Computed values

When an O vacancy with added 2 H near the interface of amorphous HfO2 on monolayer WSe2 (2.0 Å into the amorphous HfO2 from interface 1) is calculated with HSE06+D3(BJ) (remark: one site in one model; the defect moves or rebonds away from this site; includes a wider rearrangement of the stack; a lower structure may be missing; not checked against measurements), the binding energy (positive if bound) relative to 2 separate atoms of interstitial H 5.3 Å into the amorphous HfO2 (Fermi level at mid-gap of monolayer WSe2) is 0.82 eV and the binding energy (positive if bound) relative to 2 separate atoms of interstitial H 5.3 Å into the amorphous HfO2 (Fermi level at the CBM of monolayer WSe2) is 2.88 eV.